DFT (PBEsol) predicts that Nb grown pseudomorphically on Pd(100) (remark: the same calculation in r2SCAN+rVV10 missed its lab check on wetting) has a differential formation energy per atom of monolayer 1, unstrained bulk metal reference (wetting if negative) of 0.03 eV, a formation energy per atom of monolayer 2 relative to the unstrained bulk metal of -0.33 eV, a formation energy per atom of monolayer 3 relative to the unstrained bulk metal of 0.30 eV, an energy per unit area to cover the bare substrate with one monolayer taken from the bulk metal of 0.07 J m-2 and an energy of the substrate-capped first monolayer relative to the uncapped overlayer, per film atom of -1.26 eV.
RPBE predicts that W grown pseudomorphically on Au(111) (remark: the same calculation in r2SCAN+rVV10 missed its lab check on wetting) has a differential formation energy per atom of monolayer 1, unstrained bulk metal reference (wetting if negative) of 1.96 eV, a formation energy per atom of monolayer 2 relative to the unstrained bulk metal of -0.19 eV, a formation energy per atom of monolayer 3 relative to the unstrained bulk metal of 0.49 eV, an energy per unit area to cover the bare substrate with one monolayer taken from the bulk metal of 4.12 J m-2, a per-atom atomization energy of the first adsorbed monolayer, to free atoms and the bare substrate of 5.69 eV and an energy of the substrate-capped first monolayer relative to the uncapped overlayer, per film atom of -0.86 eV.
DFT (PBEsol) predicts that Rh grown pseudomorphically on Au(100) (remark: the same calculation in r2SCAN+rVV10 missed its lab check on wetting) has a differential formation energy per atom of monolayer 1, unstrained bulk metal reference (wetting if negative) of 1.32 eV, a formation energy per atom of monolayer 2 relative to the unstrained bulk metal of -0.13 eV, a formation energy per atom of monolayer 3 relative to the unstrained bulk metal of 0.19 eV, an energy per unit area to cover the bare substrate with one monolayer taken from the bulk metal of 2.53 J m-2, a per-atom atomization energy of the first adsorbed monolayer, to free atoms and the bare substrate of 5.36 eV and an energy of the substrate-capped first monolayer relative to the uncapped overlayer, per film atom of -0.75 eV.
RPBE gives a pseudomorphically strained Ag thin film on an adsorbate-free TaC(100) substrate (remark: the same calculation in r2SCAN+rVV10 missed its lab check on wetting) a differential formation energy per atom of monolayer 1, unstrained bulk metal reference (wetting if negative) of 0.35 eV, a formation energy per atom of monolayer 2 relative to the unstrained bulk metal of -0.08 eV, a formation energy per atom of monolayer 3 relative to the unstrained bulk metal of -0.06 eV, an energy per unit area to cover the bare substrate with one monolayer taken from the bulk metal of 0.56 J m-2 and a per-atom atomization energy of the first adsorbed monolayer, to free atoms and the bare substrate of 1.67 eV.
DFT (PBEsol) gives Cu grown pseudomorphically on Ag(110) (remark: the same calculation in r2SCAN+rVV10 missed its lab check on wetting) a differential formation energy per atom of monolayer 1, unstrained bulk metal reference (wetting if negative) of 0.48 eV, an energy per unit area to cover the bare substrate with one monolayer taken from the bulk metal of 0.67 J m-2, a per-atom atomization energy of the first adsorbed monolayer, to free atoms and the bare substrate of 3.59 eV and an energy of the substrate-capped first monolayer relative to the uncapped overlayer, per film atom of -0.03 eV.
DFT (PBEsol) gives Pd grown pseudomorphically on V(100) (remark: the same calculation in r2SCAN+rVV10 missed its lab check on wetting) a differential formation energy per atom of monolayer 1, unstrained bulk metal reference (wetting if negative) of -1.16 eV, a formation energy per atom of monolayer 2 relative to the unstrained bulk metal of 0.08 eV, a formation energy per atom of monolayer 3 relative to the unstrained bulk metal of 0.13 eV, an energy per unit area to cover the bare substrate with one monolayer taken from the bulk metal of -2.12 J m-2, a per-atom atomization energy of the first adsorbed monolayer, to free atoms and the bare substrate of 5.60 eV and an energy of the substrate-capped first monolayer relative to the uncapped overlayer, per film atom of 1.16 eV.
rev-vdW-DF2 gives Pt grown pseudomorphically on Au(100) (remark: the same calculation in r2SCAN+rVV10 missed its lab check on wetting) a differential formation energy per atom of monolayer 1, unstrained bulk metal reference (wetting if negative) of 0.72 eV, a formation energy per atom of monolayer 2 relative to the unstrained bulk metal of 0.03 eV, a formation energy per atom of monolayer 3 relative to the unstrained bulk metal of -0.02 eV, an energy per unit area to cover the bare substrate with one monolayer taken from the bulk metal of 1.36 J m-2 and an energy of the substrate-capped first monolayer relative to the uncapped overlayer, per film atom of -0.52 eV.
r²SCAN+rVV10 gives pseudomorphic Au on monolayer WSe2 (remark: this method missed its lab check on wetting) a differential formation energy per atom of monolayer 1, unstrained bulk metal reference (wetting if negative) of 1.50 eV, a formation energy per atom of monolayer 2 relative to the unstrained bulk metal of 0.15 eV, a formation energy per atom of monolayer 3 relative to the unstrained bulk metal of -0.01 eV, an energy per unit area to cover the bare substrate with one monolayer taken from the bulk metal of 2.55 J m-2 and a per-atom atomization energy of the first adsorbed monolayer, to free atoms and the bare substrate of 2.32 eV.
RPBE gives V grown pseudomorphically on the clean (100) surface of cubic TaN (remark: the same calculation in r2SCAN+rVV10 missed its lab check on wetting; depends on the slab's thickness, as the crystal is unstable; a soft, vacancy-free slab, unlike the real crystal; the slab's layers can slide, which moves energies by 0.2 eV) a differential formation energy per atom of monolayer 1, unstrained bulk metal reference (wetting if negative) of 0.56 eV, a formation energy per atom of monolayer 2 relative to the unstrained bulk metal of -0.50 eV, an energy per unit area to cover the bare substrate with one monolayer taken from the bulk metal of 0.93 J m-2 and a per-atom atomization energy of the first adsorbed monolayer, to free atoms and the bare substrate of 4.28 eV.
RPBE gives pseudomorphic Ta on Rh(100) (remark: the same calculation in r2SCAN+rVV10 missed its lab check on wetting) a differential formation energy per atom of monolayer 1, unstrained bulk metal reference (wetting if negative) of 0.03 eV, a formation energy per atom of monolayer 2 relative to the unstrained bulk metal of -0.11 eV, a formation energy per atom of monolayer 3 relative to the unstrained bulk metal of 0.26 eV, an energy per unit area to cover the bare substrate with one monolayer taken from the bulk metal of 0.07 J m-2, a per-atom atomization energy of the first adsorbed monolayer, to free atoms and the bare substrate of 7.44 eV and an energy of the substrate-capped first monolayer relative to the uncapped overlayer, per film atom of -1.18 eV.
rev-vdW-DF2 gives pseudomorphic Pt on clean Ti-terminated TiN(111) (remark: the same calculation in r2SCAN+rVV10 missed its lab check on wetting; the slab's magnetism may be an artefact) a differential formation energy per atom of monolayer 1, unstrained bulk metal reference (wetting if negative) of -1.38 eV, a formation energy per atom of monolayer 2 relative to the unstrained bulk metal of 0.45 eV, a formation energy per atom of monolayer 3 relative to the unstrained bulk metal of 0.28 eV and an energy per unit area to cover the bare substrate with one monolayer taken from the bulk metal of -2.85 J m-2.
r²SCAN+rVV10 gives Al grown pseudomorphically on Ag(111) (remark: this method missed its lab check on wetting) a differential formation energy per atom of monolayer 1, unstrained bulk metal reference (wetting if negative) of -0.08 eV, a formation energy per atom of monolayer 2 relative to the unstrained bulk metal of -0.04 eV, a formation energy per atom of monolayer 3 relative to the unstrained bulk metal of 0.04 eV, an energy per unit area to cover the bare substrate with one monolayer taken from the bulk metal of -0.18 J m-2, a per-atom atomization energy of the first adsorbed monolayer, to free atoms and the bare substrate of 3.82 eV and an energy of the substrate-capped first monolayer relative to the uncapped overlayer, per film atom of 0.03 eV.
r²SCAN+rVV10 gives Fe grown pseudomorphically on Pt(111) (remark: this method missed its lab check on wetting; the slab's magnetism may be an artefact) a differential formation energy per atom of monolayer 1, unstrained bulk metal reference (wetting if negative) of 0.02 eV, a formation energy per atom of monolayer 2 relative to the unstrained bulk metal of 0.05 eV, a formation energy per atom of monolayer 3 relative to the unstrained bulk metal of 0.14 eV, an energy per unit area to cover the bare substrate with one monolayer taken from the bulk metal of 0.04 J m-2, a per-atom atomization energy of the first adsorbed monolayer, to free atoms and the bare substrate of 4.87 eV and an energy of the substrate-capped first monolayer relative to the uncapped overlayer, per film atom of -0.95 eV.
DFT (PBEsol) predicts that pseudomorphic Cu on bare WC(0001), ending in W (remark: the same calculation in r2SCAN+rVV10 missed its lab check on wetting) has a differential formation energy per atom of monolayer 1, unstrained bulk metal reference (wetting if negative) of -0.15 eV, a formation energy per atom of monolayer 2 relative to the unstrained bulk metal of 0.11 eV, a formation energy per atom of monolayer 3 relative to the unstrained bulk metal of 0.29 eV, an energy per unit area to cover the bare substrate with one monolayer taken from the bulk metal of -0.34 J m-2 and a per-atom atomization energy of the first adsorbed monolayer, to free atoms and the bare substrate of 4.23 eV.
r²SCAN+rVV10 predicts that pseudomorphic Au on Ta(110) (remark: this method missed its lab check on wetting) has a differential formation energy per atom of monolayer 1, unstrained bulk metal reference (wetting if negative) of -0.81 eV, a formation energy per atom of monolayer 2 relative to the unstrained bulk metal of -0.18 eV, a formation energy per atom of monolayer 3 relative to the unstrained bulk metal of 0.08 eV, an energy per unit area to cover the bare substrate with one monolayer taken from the bulk metal of -1.69 J m-2, a per-atom atomization energy of the first adsorbed monolayer, to free atoms and the bare substrate of 4.63 eV and an energy of the substrate-capped first monolayer relative to the uncapped overlayer, per film atom of 1.13 eV.
rev-vdW-DF2 predicts that Ni grown pseudomorphically on Au(110) (remark: the same calculation in r2SCAN+rVV10 missed its lab check on wetting; includes a change of the substrate itself; a form with a torn or sheared substrate is lower) has a differential formation energy per atom of monolayer 1, unstrained bulk metal reference (wetting if negative) of 0.72 eV, an energy per unit area to cover the bare substrate with one monolayer taken from the bulk metal of 0.95 J m-2 and an energy of the substrate-capped first monolayer relative to the uncapped overlayer, per film atom of -0.14 eV.